## P + Nb system (two neutral atoms in free space), lowest electronic state found, spin-unrestricted
scalar-relativistic LDA results
remark: unlike r2SCAN's
2M_S at R = 1.3 Å: 2
2M_S at R = 1.4 Å: 2